DFT results

With DFT-PBE, we obtain for the tetragonal CaMnSi(100) surface (P4/nmm) (slab thickness = 9.8 Å) a workfunction of 3.37 eV.

Calculations on the (11-20) surface of AgCrTe2 (P-3m1) (4.2 Å film) with DFT-PBEsol yield a workfunction of 4.76 eV.

Calculations on Ta at the Nb position in a sheet of NbSSe (in-plane strain ε$_{xx}$ = ε$_{yy}$ = +1%, 14.3% Ta) with DFT-PBE (remark: doubtful) yield a workfunction of 5.65 eV.

Calculations on the (110) surface of RuNiAl2 (P4/mmm) (8.4 Å film) with DFT-r2SCAN yield a workfunction of 4.84 eV.

Calculations on the hexagonal Co$_2$GeNiSi(11$\bar{2}$0) surface (P$\bar{6}$m2) (slab thickness = 5.7 Å) with DFT-PBE yield a workfunction of 4.86 eV.

Calculations on the tetragonal O$_2$Sm$_2$Te(101) surface (I4/mmm) (slab thickness = 3.8 Å) with DFT-PBEsol yield a workfunction of 3.71 eV.

Calculations on the (0001) surface of LiIn2 (P-3m1) (7.2 Å film) with DFT-PBE (remark: doubtful: the k-mesh, or the interpolation on it, may be too coarse) yield a workfunction of 4.13 eV.

Calculations on the (100) surface of monoclinic CoGe (C2/m) (17.1 Å film) with DFT-PBE yield a workfunction of 4.47 eV.

Calculations on the (110) surface of WMoGe2Si2 (P4mm) (9.3 Å film) with DFT-PBEsol yield a workfunction of 4.43 eV.

With DFT-PBEsol, we obtain for the L12 Co$_3$Ta(111) surface (Pm$\bar{3}$m) (slab thickness = 10.4 Å) a workfunction of 5.02 eV.

Calculations on the tetragonal Fe$_2$Si$_2$Y(100) surface (I4/mmm) (slab thickness = 7.8 Å) with revPBE (remark: doubtful) yield a workfunction of 4.25 eV.

With DFT-r2SCAN, we obtain for the (100) surface of YNiSi3 (Cmmm) (5.8 Å film) a workfunction of 4.38 eV.